| Crystal | Space group | Case | Functional | Remark | Result |
|---|---|---|---|---|---|
| monoclinic HfO2 | P21/c | B on Hf's site, charge +1, spin 1, about C1 symmetry, nucleus: O with 3 Hf at 2.11 to 2.24 Å and 1 O at 2.19 Å, 3.84 Å from the atom with the most spin | PBEsol on HSE06 geometries | a lower, rearranged state exists | ¹⁷O hyperfine coupling (Axx + Ayy + Azz)/3 -10.6 MHz; b(¹⁷O) in A∥ = a + 2b -41.1 MHz; CQ(¹⁷O) -7.84 MHz; ∫(ρ↑ − ρ↓) dV over the atom's Voronoi cell 0.543 electrons |
| α-quartz SiO2 | - | Nb atom occupying a Si lattice site, charge -1, spin 1, about C2 symmetry, nucleus: O with 2 Si at 1.61 to 1.62 Å, 3.53 Å from the atom with the most spin, mean of 2 alike | r2SCAN on HSE06 geometries | in a test radical the isotropic part was over 25% off the all-electron value | ¹⁷O hyperfine coupling (Axx + Ayy + Azz)/3 -0.93 MHz; b(¹⁷O) in A∥ = a + 2b -0.23 MHz |
| α-Al2O3 | #167 | Al-site vacancy, charge +2, spin 3/2, about C1 symmetry, nucleus: O with 4 Al at 1.86 to 1.98 Å, 2.3 Å from the atom with the most spin | HSE06 hybrid DFT | a lower, rearranged state exists; the state is in doubt | ¹⁷O hyperfine coupling (Axx + Ayy + Azz)/3 -9.24 MHz; b(¹⁷O) in A∥ = a + 2b -7.25 MHz; CQ(¹⁷O) 3.03 MHz; asymmetry of the EFG tensor 0.65; ∫(ρ↑ − ρ↓) dV over the atom's Voronoi cell 0.123 electrons; local s-channel spin population (PAW-sphere projection) 0.004 electrons |
| sinoite (Si2N2O) | - | Sn atom occupying a Si lattice site, charge -1, spin 1/2, about C1 symmetry, nucleus: O with 1 Si at 1.62 Å and 1 Sn at 2.02 Å, 2.02 Å from the atom with the most spin | PBEsol on HSE06 geometries | this charge is never the stable one | ¹⁷O hyperfine coupling (Axx + Ayy + Azz)/3 -126 MHz; b(¹⁷O) in A∥ = a + 2b -28.7 MHz; CQ(¹⁷O) 3.57 MHz; ∫(ρ↑ − ρ↓) dV over the atom's Voronoi cell 0.191 electrons |